Simulation summary

HSE06 on r2SCAN geometries predicts that an In atom (bonded to 5 O; 3.87 Å from the defect) at interstitial H (charge -1; as H on metal; nearest metals In at 1.9 Å, In at 2.0 Å, In at 2.8 Å, In at 3.0 Å and In at 3.3 Å) in a-In₂O₃ (remark: such values missed their lab check, which had only other elements; a learned potential made the glass; usually not the lowest form at this charge; the sign means little, as η is near 1) has a quadrupole coupling C_Q of ¹¹⁵In of -158 MHz. r2SCAN meta-GGA predicts that an O atom (bonded to 3 In; 2.09 Å from the defect) at interstitial H (charge -1; as a hydroxyl; nearest metals In at 2.4 Å, In at 2.7 Å, In at 2.7 Å, In at 3.3 Å and In at 3.4 Å) in amorphous In-Zn-O with In:Zn = 2:1 (remark: such values missed their lab check; a learned potential made the glass; it may ionize in a larger cell; metals trap two of the electrons, and in HSE06 such forms are almost never as stable as charge +1) has a quadrupole coupling C_Q of ¹⁷O of 4.71 MHz and a field-gradient asymmetry η of 0.79. PBEsol on HSE06 geometries predicts that the complex formed by an O vacancy defect and a Sr-for-Hf substitution (v_O–Sr_Hf) in m-HfO₂ (charge +1, spin 1/2, on the O site with 3 Hf at a mean 2.08 Å, about C1 symmetry, nucleus: O with 2 Hf at 2.06 to 2.21 Å and 1 Sr at 2.34 Å, with the most spin) (remark: this charge is never the stable one) has an isotropic ¹⁷O hyperfine coupling a of -30.6 MHz, an axial ¹⁷O hyperfine coupling b (A∥ = a + 2b) of -73.2 MHz, a quadrupole coupling eQVzz/h of ¹⁷O of -8.20 MHz and a net spin on the atom (in its Voronoi cell) of 0.495 electrons. r2SCAN ΔSCF on r2SCAN+rVV10 geometries gives a Zn atom (in C2H5Zn; bonded to C, and to 2 S of the surface) of the adsorbed product of the step S-H* + ZnEt2 → S-ZnEt* + C2H6 on Ge(100)-(2×1), with one SH and one H on each dimer, and every SH on the same side of the row (coverage 0.78 per nm²) (remark: its lab check passed, but had no case like this; its calibration, in a metal, may not carry over; the product may have lower forms) a core-level Zn 2p3/2 binding energy (from the vacuum level of the adsorbate-free surface, calibrated to one measured line) of 1026.92 eV. DD-r2SCAN gives Bi on Hf's site in HfSiO4 (space group I41/amd) (net spin 0 μB at charge +1 and 1 μB at charge 0) a transition level above valence band (+1/0) of 2.55 eV and a transition level below conduction band (+1/0) of 6.03 eV. r2SCAN meta-GGA predicts that an O atom (bonded to 3 Ga; 3.90 Å from the defect) at an O vacancy (charge +2; the missing O was bonded to 2 Ga and 1 Zn; nearest metals Zn at 2.6 Å, Zn at 3.0 Å, Ga at 3.1 Å, Ga at 3.2 Å and Ga at 3.6 Å) in amorphous Ga-Zn-O with Ga:Zn = 2:1 (remark: such values missed their lab check; a learned potential made the glass) has a quadrupole coupling C_Q of ¹⁷O of 5.48 MHz and a field-gradient asymmetry η of 0.54. HSE06 hybrid DFT gives Al on B's site next to N on B's site in h-BN (space group P63/mmc) (at the measured lattice, charge -1, spin 1/2, about C1 symmetry, nucleus: N with 2 B at 1.41 to 1.42 Å and 1 Al at 1.80 Å, 3.6 Å from the atom with the most spin) (remark: this charge is never the stable one; a lower, rearranged state exists) an isotropic ¹⁴N hyperfine coupling a of 3.74 MHz, an axial ¹⁴N hyperfine coupling b (A∥ = a + 2b) of 0.52 MHz, a quadrupole coupling eQVzz/h of ¹⁴N of -1.76 MHz, a field-gradient asymmetry η of 0.13, a net spin on the atom (in its Voronoi cell) of 0.009 electrons and a net s spin on the atom (in its PAW sphere) of 0.001 electrons. r2SCAN+rVV10 gives polar orthorhombic Hf₀.₅Zr₀.₅O₂ doped with 3.12% Mg (cation-site basis) with both compensating (1.56%) and uncompensated (1.56%) vacancies on the O sites (0 GPa, Zr₁₆Hf₁₅MgO₆₂ quasirandom supercell, single configuration) (remark: not checked against measurements) a mean static permittivity (at fixed strain) of 23.7, a mean optical permittivity of 5.01, a static permittivity along the long axis a (at fixed strain) of 20.5, a static permittivity along b (at fixed strain) of 25.2 and a static permittivity along the polar axis c (at fixed strain) of 25.2. HSE06-D3(BJ)//r2SCAN+rVV10 predicts that the reaction Al(CH3)3(g) → Al(CH3)2* + CH3* (dissociative adsorption; the two halves go to neighbouring atoms of two dimers in one row) at whichever two nearby dimer atoms give the lowest path (bare Si and bare Si) on (2×1) reconstruction of clean Si(001) (cell area 2.36 nm²) (remark: not checked against measurements; a state with two lone dangling bonds may have a lower, spin-polarized form) has a reaction energy (from the separated reactants to the product) of -2.64 eV. HSE06 on r2SCAN geometries predicts that the 6 Ga atoms in a-InGaZnO (In:Ga:Zn = 5:1:6) (non-defective cell, melt-quench realization 6) (remark: such values missed their lab check; a learned potential made the glass) has a mean size of the quadrupole coupling C_Q of ⁷¹Ga (over all) of 17.8 MHz and a mean size of the quadrupole coupling C_Q of ⁷¹Ga (over the 5 bonded to 4 O) of 17.9 MHz. HSE06 hybrid DFT gives the complex formed by a Mg-for-Al substitution and a Ge-for-Al substitution (Mg_Al–Ge_Al) in alpha-Al₂O₃ (space group #167) (charge -1, spin 1/2, about C3 symmetry, nucleus: O with 2 Al at 1.83 to 1.84 Å, 1 Ge at 2.02 Å and 1 Mg at 2.11 Å, 2.02 Å from the atom with the most spin, mean of 3 alike) (remark: this charge is never the stable one) an isotropic ¹⁷O hyperfine coupling a of -55.4 MHz, an axial ¹⁷O hyperfine coupling b (A∥ = a + 2b) of -9.80 MHz, a quadrupole coupling eQVzz/h of ¹⁷O of 3.37 MHz, a field-gradient asymmetry η of 0.62, a net spin on the atom (in its Voronoi cell) of 0.058 electrons and a net s spin on the atom (in its PAW sphere) of 0.006 electrons. LAK on r2SCAN geometries predicts that an H atom (of a hydroxyl; nearest O at 0.963 and 2.45 Å; its O has Ga at 1.92 Å (which has 5 O), Zn at 2.04 Å (5 O)) at interstitial H (charge -1; as a hydroxyl; nearest metals Zn at 2.5 Å, Ga at 2.5 Å, Ga at 2.5 Å, Ga at 2.6 Å and Ga at 2.8 Å) in amorphous Ga-Zn oxide (Ga:Zn = 5:1) (remark: such values missed their lab check, which had only other elements; a learned potential made the glass; metals trap two of the electrons; includes a lasting rearrangement of the glass) has a quadrupole coupling C_Q of ²H of 0.310 MHz and a field-gradient asymmetry η of 0.04.